Simulation summary

## amorphous SiO2 surface bearing 4.1 Si-CH3 groups per square nanometer, etch step (*O)2Si(CH3)2 + HF(g) + NH3(g) → (*O)2SiF(CH3) + CH4(g) + NH3(g) (HF replacing CH3, with NH3 as the proton's relay), at the Si that starts bonded to O at 1.64, O at 1.65, C at 1.84 and C at 1.85 Å, whose 1.84 Å bond breaks, 1.45 nm² cell
HSE06-D3(BJ)//r²SCAN+rVV10 with a ωB97M-V cluster correction results
remark: not checked against measurements; one patch of a glass that a learned potential made; one site of one small amorphous model
energy of co-adsorption of both molecules prior to reaction (exothermic negative): -1.02 eV

## amorphous InGaZnO4 cooled from the melt at 270 K/ps, O atom (bonded to 1 In and 3 Ga at 1.86 to 2.20 Å), defect-free, quenched sample 2
HSE06 on r²SCAN geometries results
remark: such values missed their lab check; a learned potential made the glass
C_Q(¹⁷O): 2.57 MHz